DFT results

Ca2Au2Zn (P4/mbm, No. 127) by DFT-PBEsol → bulk modulus 59 GPa
CaLa2ZrO6(10-10) surface (R-3, No. 148), 6.9 Å slab by HISS+SOC (remark: doubtful: it includes the strain energy of another functional's geometry) → surface energy γ 1.11 J/m2
Ti2Mo2SSe7 (P3m1, No. 156), neutral titanium vacancy (site 2 of 2), periodic cell with 36 atoms by rev-vdW-DF2 (remark: doubtful: the cells may differ in a second way, such as a distortion that only some of them made, so their differences needn't come from the stated change) → DOS within ~0.4 eV of EF 0.363 states/eV per atom
Mn3Fe2Pd2Ni3 (P4mm, No. 99), gold substitutional on palladium (next to 8 Fe and 4 Pd), 12.5% Au doping by DFT-PBEsol → DOS within ~0.4 eV of EF 0.843 states/eV per atom, spin polarisation of the electronic states near the Fermi level -38.69 %, net spin magnetisation per cell 77.28 μB, max. atomic spin moment ms 3.569 μB
Ta3Ni (Pm-3n) by TPSS → DOS within ~0.4 eV of EF 1.003 states/eV per atom
Cu4ZnAl (C2/m, No. 12), cadmium substitutional on zinc, 1 out of 6 by DFT-r2SCAN (remark: doubtful) → DOS within ~0.4 eV of EF 0.255 states/eV per atom
Li2SrSnSe4 (I-42m, No. 121) by DFT-HSE06 → theoretical largest energy gap near the Fermi level 2.622 eV, theoretical occupied-unoccupied gap 2.622 eV
hexagonal perovskite BaNiO3, silicon substitutional on nickel, 1 out of 6 by DFT-HSE06 → theoretical largest energy gap near the Fermi level 3.252 eV, theoretical occupied-unoccupied gap 3.252 eV
HfTaNbTe6 (Cm, No. 8) by PET-OMat-S (machine-learned potential) (remark: doubtful: it includes the strain energy of another functional's geometry) → E_mix (ref. HfTa2Te6 and HfNb2Te6, both C2/m) -0.511 meV per atom
Al6PAs4Sb (Pm), Se substituting for Sb, 1 in 4 by DFT-HSE06 (remark: doubtful: it includes the strain energy of another functional's geometry) → substitutional energy -0.39 eV
hexagonal Ni3In, copper substitutional on nickel, 1 out of 18 by DFT-HSE06 → DOS within ~0.4 eV of EF 0.330 states/eV per atom, spin polarisation of the electronic states near the Fermi level -23.84 %, max. atomic spin moment ms 0.740 μB
KAg2PSe4 (I-42m, No. 121), antimony substitutional on phosphorus, 1 out of 4 by MS1 → theoretical largest energy gap near the Fermi level 0.566 eV, theoretical occupied-unoccupied gap 0.566 eV
Ag2Cu3 (P4_2/m, No. 84) by DFT-HSE06 → DOS within ~0.4 eV of EF 0.229 states/eV per atom
VMo11(001) surface (Immm, No. 71), 6.6 Å slab by DFT-PBEsol → surface energy γ 3.19 J/m2
Ta4Ru5Zn (P4/mmm, No. 123), neutral interstitial hydrogen atom, 40-atom simulation cell, with respect to the elemental phases by r²SCAN+SOC (remark: doubtful: it includes the strain energy of another functional's geometry) → ΔEf 0.53 eV
InGaTe3(010) surface (Cc, No. 9), 19.2 Å slab by DFT-HSE06 → theoretical smallest direct gap 1.671 eV